{"formula": "Ga4 In5", "sg": "C2/m", "xc": "r2SCAN", "plasma frequency [eV]": 7.06, "rms Fermi velocity [×10⁵ m/s]": 10.9, "resistivity times mean free path [×10⁻¹⁶ Ω m²]": 11.2, "lowest plasma frequency [eV]": 5.99, "highest plasma frequency [eV]": 7.78, "resistivity times mean free path along best axis [×10⁻¹⁶ Ω m²]": 9.39}
{"formula": "Fe2 O4 Yb1", "sg": "C2/m", "xc": "r2SCAN+U", "states at the Fermi level per eV per atom of its element (Yb 5d)": 0.005, "states at the Fermi level per eV per atom of its element (Yb 4f)": 3.36, "states at the Fermi level per eV per atom of its element (Fe 3d)": 0.50, "states at the Fermi level per eV per atom of its element (O 2p)": 0.076}
{"formula": "Ag5InGa2", "sg": "Immm", "xc": "r2SCAN", "resistivity times mean free path along worst axis [×10⁻¹⁶ Ω m²]": 12.3}
{"formula": "K4 O5 Rh1", "sg": "I4", "xc": "r2SCAN shifted to the HSE06 gap", "refractive index at 589 nm (across c)": 2.74, "refractive index at 589 nm (along c)": 2.04}
{"formula": "Dy3 Ge3 Ru2", "sg": "Cmcm", "xc": "r2SCAN", "electrons per atom (filled shells, Dy 5d)": 2.1, "band centre from the Fermi level (filled shells, Dy 5d) [eV]": -2.27, "electrons per atom (filled shells, Ru 4d)": 7.4, "band centre from the Fermi level (filled shells, Ru 4d) [eV]": -2.18, "electrons per atom (filled shells, Ge 4s)": 1.3, "band centre from the Fermi level (filled shells, Ge 4s) [eV]": -8.92}
{"formula": "SrAuZn", "sg": "Pnma", "xc": "r2SCAN", "colour CIELAB (L*)": 79, "colour CIELAB (a*)": -1, "colour CIELAB (b*)": -7, "colour CIELAB (C*)": 7}
{"formula": "Be1 I4 K1 Na1", "sg": "P2_1/m", "xc": "r2SCAN+rVV10", "formation energy [eV/atom]": -1.2}
{"formula": "Ce2 Cu1 S5 Sc1", "sg": "Cmc2_1", "xc": "r2SCAN", "nearest neighbours (Cu–S) [Å]": 2.26, "nearest neighbours (Sc–S) [Å]": 2.48, "nearest neighbours (Ce–S) [Å]": 2.85}